First-principles data

AlCoY$_{3}$S$_{7}$ [P6$_{3}$], (11$\bar{2}$0) surface, Y-terminated, with YS beneath, from the bulk band edges; r2SCAN; electron affinity: 3.73 eV
Zr3Pd4Bi2Sb2 [I-42m], (101) surface, ending in Bi over Pd, from the bulk band edges; HSE06; electron affinity: 3.97 eV
aluminum nitride [P4$_{2}$/mnm], (110) surface, terminated by a half-occupied layer of Al$_{2}$N$_{2}$, with AlN beneath, from the bulk band edges; HSE06; electron affinity: 1.45 eV; vs experiment: AlN (wurtzite, P63mc): electron affinity = 1.9 eV (298 K)
PtGeSeS$_{2}$ [C2/m], (20$\bar{1}$) surface, Se-terminated, with Pt beneath, from the bulk band edges; HSE06; electron affinity: 4.27 eV
CoZnSr$_{3}$O$_{6}$ [C2/c], (001) surface, O-terminated, with Co beneath, from the bulk band edges; HSE06; electron affinity: 4.17 eV
brannerite-type zinc metavanadate, (201) surface, O-terminated, with O beneath, from the bulk band edges; r2SCAN; electron affinity: 6.08 eV
Sr$_{3}$O$_{6}$As [Cmc2$_{1}$], (010) surface, terminated by 2 O, with O, As and 3 Sr beneath, from the bulk band edges; r2SCAN; electron affinity: 5.14 eV
GdTaO4 [P2/c], (010) surface, ending in 2 O over Gd, from the bulk band edges; HSE06; electron affinity: 2.85 eV
orthorhombic perovskite strontium plumbate, (010) surface, terminated by a half-occupied layer of O, with Pb beneath, from the bulk band edges; HSE06; electron affinity: 4.72 eV
Sc$_{2}$GeS$_{4}$ [Pnma], (001) surface, S-terminated, with Ge beneath, from the bulk band edges; r2SCAN; electron affinity: 4.52 eV
FeK$_{2}$P$_{2}$O$_{7}$ [P$\bar{4}$2$_{1}$m], (001) surface, terminated by 2 K, with 2 O beneath, from the bulk band edges; r2SCAN+U; electron affinity: -0.82 eV
AlY$_{3}$O$_{6}$ [Cmc2$_{1}$], (110) surface, O-terminated, with Y, O and Al beneath, from the bulk band edges; r2SCAN; electron affinity: 0.36 eV
Ca$_{3}$As$_{4}$ [Fdd2], (130) surface, terminated by 2 As, with 3 Ca beneath, from the bulk band edges; r2SCAN+rVV10; electron affinity: 3.52 eV
CsGaCl4 [Pnma], (100) surface, ending in Cl over Cs, from the bulk band edges; HSE06; electron affinity: 1.90 eV
blossite (copper(II) pyrovanadate), (010) surface, O-terminated, with CuO beneath, from the bulk band edges; HSE06; electron affinity: 4.52 eV
RuGaSbO$_{6}$ [P4$_{2}$nm], (110) surface, terminated by O (out of 3 O), with 2 O (out of 3 O) and Ga$_{2}$Ru$_{2}$Sb$_{2}$O$_{6}$ beneath, from the bulk band edges; r2SCAN; electron affinity: 5.66 eV
Cu2ZnSnS4 [Pmn21], (210) surface, ending in Cu2ZnSnS4 over Cu2ZnSnS4, from the bulk band edges; r2SCAN; electron affinity: 4.99 eV
BiLaBa$_{2}$O$_{6}$ [C2/m], (100) surface, terminated by 2 O, with LaBi beneath, from the bulk band edges; HSE06; electron affinity: 2.36 eV
Tl$_{2}$PbSe$_{2}$O$_{8}$ [R$\bar{3}$m], (0001) surface, Tl-terminated, with 3 O beneath, from the bulk band edges; HSE06; electron affinity: 1.67 eV
Fe$_{7}$Ca$_{2}$O$_{11}$ [C2/m], (001) surface, CaO-terminated, with O and Fe beneath, from the bulk band edges; r2SCAN; electron affinity: 2.12 eV
V$_{3}$CrO$_{9}$ [C2/c], (100) surface, terminated by a half-occupied layer of Cr, with O beneath, from the bulk band edges; r2SCAN+U; electron affinity: 5.07 eV
GaInCu$_{2}$Te$_{2}$Se$_{2}$ [C2], (20$\bar{1}$) surface, CuInSe$_{2}$-terminated, with Te beneath, from the bulk band edges; HSE06; electron affinity: 4.29 eV
Ba4PtO6 [R-3c], (10-11) surface, ending in Ba over O, from the bulk band edges; HSE06; electron affinity: 0.73 eV
Sr$_{2}$P$_{4}$O$_{12}$·6H$_{2}$O [P$\bar{1}$], (100) surface, terminated by OH$_{2}$ (out of PO$_{3}$H$_{2}$), with Sr, O, 2 O, PO$_{2}$ (out of PO$_{3}$H$_{2}$) and H beneath, from the bulk band edges; r2SCAN; electron affinity: 1.06 eV
strontium disulfide [I4/mcm], (112) surface, S-terminated, with Sr$_{2}$S$_{2}$ beneath, from the bulk band edges; HSE06; electron affinity: 2.03 eV
WMnSrBaO6 [F-43m], (111)-oriented surface, terminated by a half layer of Mn, with SrO3 beneath, from the bulk band edges; HSE06; electron affinity: 1.08 eV
NaCaMn2(HPO4)2(PO4) [C2/c], (10-1) surface, ending in O (out of MnPO2) over O, MnPO (out of MnPO2) and O, from the bulk band edges; r2SCAN+U; electron affinity: 2.04 eV
FeMnSi$_{2}$O$_{6}$ [C2/c], (110) surface, O-terminated, with Mn beneath, from the bulk band edges; HSE06; electron affinity: 2.73 eV
Li7NbO6 [R3], (0001) surface, ending in 3 Li over 3 O and Li, from the bulk band edges; r2SCAN; electron affinity: 0.21 eV
NiBF$_{5}$ [C2/c], (010) surface, terminated by 2 F, with B beneath, from the bulk band edges; HSE06; electron affinity: 3.94 eV
Rb4P2S6·6H2O [P21/c], (11-1) surface, ending in 4 H (out of RbS2H4) over O, O (out of RbO), Rb, Rb (out of RbO), RbS2 (out of RbS2H4) and H, from the bulk band edges; HSE06; electron affinity: 0.28 eV
Ag2S2O7 [P-1], (010) surface, ending in O over O, from the bulk band edges; r2SCAN; electron affinity: 4.29 eV